Computed values

GGA-PBEsol run on TaW₂MoN₄ [P-6m2, #187] finished: elastic constant C33 = 801.2 GPa, elastic constant C44 = 251.2 GPa, Poisson's ratio (Hill average) = 0.249, longitudinal speed of sound in a polycrystal = 6.986 km/s, transverse speed of sound in a polycrystal = 4.038 km/s, elastic Debye temperature = 617.8 K